[r2SCAN+U] NaMgNiAtO6 (space group P312): valence-band hole effective mass within the ab plane = 6.8 m₀, m_h* (∥ c) = 35 m₀
[r2SCAN meta-GGA] BaIr3Zn2 (space group P6/mmm): electronic density of states at the Fermi level N(E_F) = 0.88 per eV per atom
[r2SCAN meta-GGA] Hf2VPd4As4 (space group Pm): electronic density of states at the Fermi level N(E_F) = 0.28 per eV per atom
[r2SCAN+rVV10] NaCuMnTe3 (space group P21/m): computed band gap with SOC = 0.00 eV
[r2SCAN meta-GGA] Zr4AuZnC2 (space group P-6m2): real part of the dielectric constant at a wavelength of 633 nm = 1.7, imaginary dielectric function ε_2(633 nm) = 8.0
[r2SCAN meta-GGA] Y3ZnN (space group Pnma): volume-normalised absorption cross-section of a small spherical particle in water over 400–700 nm = 16 μm²/μm³, volume-normalised absorption cross-section of a small spherical particle in water over 700–1350 nm = 5.5 μm²/μm³
[r2SCAN meta-GGA] TaVCo2 (space group P4/mmm): CIE 1976 lightness = 77, color coordinate a* = 0.00, colour coordinate b* = -3, C*_ab = 3
[r2SCAN+U shifted to the HSE06 gap] NiP5O14 (space group P21/c): computed absorption edge offset above E_g = 0.02 eV, direct-transition absorption onset at α = 10 × 10⁴ cm⁻¹ = 0.95 eV, α at 589 nm (direct transitions only) = 1.7 per μm, ideal solar cell efficiency for a 0.5 μm thick absorber with direct absorption only = 26.9 %
[r2SCAN+rVV10] C8H22I4N2Pb (space group P21/c): stiffness coefficient c11 = 19.8 GPa, stiffness coefficient c12 = 7.6 GPa, stiffness coefficient c13 = 9.1 GPa, stiffness coefficient c22 = 15.3 GPa, stiffness coefficient c23 = 9.8 GPa, stiffness coefficient c33 = 29.6 GPa
[r2SCAN+U] VMoF6 (space group Fm-3m): magnetic moment on the vanadium atom = -1.52 μB, magnetic moment on the molybdenum atom = 1.74 μB
[r2SCAN+rVV10] C10H14N2O2S (space group P-1): elastic shear modulus = 3.6 GPa, E-modulus = 9.7 GPa, Poisson coefficient = 0.36, crystallographic density D_x = 1.37 g/cc, bulk modulus = 11.0 GPa, Ranganathan–Ostoja-Starzewski anisotropy index = 2.6
[r2SCAN+rVV10] NiPd2Te6 (space group C2/m): density of states at the Fermi level with spin-orbit coupling = 0.49 per eV per atom
[r2SCAN meta-GGA] Fr5Rb3F8 (space group R-3m): average QTAIM charge of Fr = 0.90 e, average QTAIM charge of Rb = 0.89 e, average QTAIM charge of F = -0.90 e
[r2SCAN meta-GGA] Ni2CuGa2 (space group P4/mbm): mean ε2 over 800–2500 nm (interband only, no Drude term) = 17
[r2SCAN+rVV10] La3AsNS (space group P21/m): real part of the dielectric constant at a wavelength of 633 nm = 6.8, imaginary dielectric function ε_2(633 nm) = 3.8
[r2SCAN meta-GGA] Lu2Cu(SO4)2(TeO3)2 (space group P-1): magnitude of the Cu spin magnetic moment with spin-orbit coupling = 0.69 μB
[r2SCAN+U] BaMoF6 (space group P-1): bulk elastic modulus = 43 GPa
[r2SCAN meta-GGA] Sc2Rh4ZnIn (space group P4/mmm): computed bandgap energy = 0.00 eV
[HSE06 hybrid DFT] LiInSi2O6 (space group C2/c): computed E_g^dir = 5.84 eV, computed band gap with SOC = 5.69 eV
[r2SCAN shifted to the HSE06 gap] Rb3(B12H12)At (space group R-3m): direct-transition absorption onset at α = 1 × 10⁴ cm⁻¹ = 5.37 eV, computed absorption edge offset above E_g = 0.12 eV, direct-transition absorption onset at α = 10 × 10⁴ cm⁻¹ = 6.26 eV, α at 589 nm (direct transitions only) = 0.00 per μm, ideal solar cell efficiency for a 0.5 μm thick absorber with direct absorption only = 0.0 %
[r2SCAN meta-GGA] TiSnO4 (space group Cm), 119Sn Mössbauer spectroscopy: mean isomer shift δ with respect to CaSnO3 or SnO2 = 0.05 mm/s
[r2SCAN meta-GGA] La8Co2Ir (space group C2/m): La 5d partial density of states at the Fermi level per eV per La atom = 0.87, La 4f partial density of states at the Fermi level per eV per La atom = 0.086, Co 3d partial density of states at the Fermi level per eV per Co atom = 0.51, Ir 5d partial density of states at the Fermi level per eV per Ir atom = 0.11
[r2SCAN meta-GGA] Mg3TiAu4 (space group Pmmm): elastic shear modulus = 38.0 GPa, E-modulus = 101 GPa, Poisson coefficient = 0.34, crystallographic density D_x = 10.9 g/cc, bulk modulus = 103 GPa, Ranganathan–Ostoja-Starzewski anisotropy index = 1.4
[r2SCAN+rVV10 shifted to the HSE06 gap] RaBi2O4 (space group C2/m): direct-transition absorption onset at α = 1 × 10⁴ cm⁻¹ = 3.88 eV, computed absorption edge offset above E_g = 0.19 eV, direct-transition absorption onset at α = 10 × 10⁴ cm⁻¹ = 4.18 eV, α at 589 nm (direct transitions only) = 0.00 per μm, ideal solar cell efficiency for a 0.5 μm thick absorber with direct absorption only = 0.3 %